{"compound": "barium palladium phosphide (BaPd4P4)", "space_group": "I4/m, #87", "method": "r²SCAN", "density [g/cm³]": 6.28, "energy above competing phases [meV/atom]": 180, "cohesive energy [eV/atom]": 4.12, "states at Fermi level [per eV per atom]": 0.55}
{"compound": "cesium sodium lutetium fluoride (Cs3Na3Lu2F12)", "space_group": "Ia-3d, #230", "method": "r²SCAN", "density [g/cm³]": 4.37, "energy above competing phases [meV/atom]": 64, "cohesive energy [eV/atom]": 4.74}
{"compound": "IrTeI", "space_group": "Pmmn", "method": "r2SCAN+rVV10", "density [g/cm³]": 8.66, "energy above competing phases [meV/atom]": 35, "cohesive energy [eV/atom]": 4.07, "states at Fermi level [per eV per atom]": 0.13}
{"compound": "K3Ag3As2", "space_group": "R-3m", "method": "r²SCAN", "density [g/cm³]": 4.44, "energy above competing phases [meV/atom]": -47, "cohesive energy [eV/atom]": 2.56}
{"compound": "RbMgHF2", "space_group": "P63/mmc, #194", "method": "r2SCAN+rVV10", "density [g/cm³]": 3.59, "energy above competing phases [meV/atom]": 7, "cohesive energy [eV/atom]": 3.86}
{"compound": "PdAgAl4", "space_group": "P4/mmm", "method": "r²SCAN", "density [g/cm³]": 5.01, "energy above competing phases [meV/atom]": 19, "cohesive energy [eV/atom]": 3.89, "states at Fermi level [per eV per atom]": 0.34}
{"compound": "KIBr2Cl2", "space_group": "P21/m, #11", "method": "r2SCAN+rVV10", "density [g/cm³]": 3.18, "energy above competing phases [meV/atom]": 55, "cohesive energy [eV/atom]": 2.16}
{"compound": "Sr3H4S5", "space_group": "P-3m1", "method": "r2SCAN+rVV10", "density [g/cm³]": 2.60, "energy above competing phases [meV/atom]": 54, "cohesive energy [eV/atom]": 3.83}